pristine (0001) facet of α-phase Al2O3, surface Al atom (bonded to 3 O, and to O of the adsorbate; 0.3 Å above the adsorbate-free surface's top heavy atom) beside intact adsorbed EtOH, coverage 0.73 per nm²
functional: r2SCAN+rVV10
distance from Al to its nearest bonded O neighbour: 1.71 Å
longest Al–O bond length: 1.72 Å
substrate–adsorbate bond distance d(Al–O): 1.90 Å